Computed values

Q: What does r2SCAN+rVV10 give for an M-phase (P21/c) HfO₂ (110) film with 8 layers of metal ions and vacuum on both sides (with 3 HCl taken up on each face per 38 Å² cell) (remark: not checked against measurements; some molecules are loosely bound and turn easily; sensitive to the arrangement of H)?
A: The mean bond length of Cl bound to 1 cation (at the face with the lower vacuum level) is 2.40 Å, the mean Bader charge of Cl bound to 1 cation (at the face with the lower vacuum level) is -0.64 e, the mean bond distance from Cl to its 2 nearest-neighbor cations at the surface where the vacuum level is lower is 2.56 Å, the ⟨q_Bader⟩ of Cl bound to 2 cations at the lower-E_vac surface is -0.67 e, the mean bond distance from O to its 3 nearest-neighbor cations at the surface where the vacuum level is lower is 2.07 Å and the ⟨q_Bader⟩ of O bound to 3 cations at the lower-E_vac surface is -1.29 e.

Q: What does r2SCAN+rVV10 give for a free-standing (011) slab of polar orthorhombic (Pca21) ZrO₂ with 8 cation layers (polar axis c, with 3 HCl taken up on each face per 38 Å² cell) (remark: not checked against measurements; it may have no barrier to the lower form; only metastable)?
A: The mean bond length of Cl bound to 1 cation (at the polarization's positive face) is 2.55 Å, the mean Bader charge of Cl bound to 1 cation (at the polarization's positive face) is -0.65 e, the average bond length of ClH coordinated to 1 cation on the positively polarized surface is 2.83 Å, the average Bader charge q_B of ClH attached to 1 cation on the positively polarised face is -0.06 e, the average M–O_3c bond length on the positive polar face is 2.10 Å and the average Bader charge on O atoms bonded to 3 cations at the positively polarized surface is -1.30 e.